DFT results

Crystal  Symmetry  Case  Theory  Remark  Formation energy [eV]
triclinic Cs2Li2TiO4  P-1  neutral missing O atom (v_O) (site 3 of 4), 36-atom cell, from the pure elements  HSE  doubtful: it includes the strain energy of another functional's geometry  6.09
monoclinic In7AlAs5Sb3  Pm  neutral In-on-As antisite defect (In_As) (site 3 of 5), 32-atom cell, from the pure elements  r²SCAN  -  2.05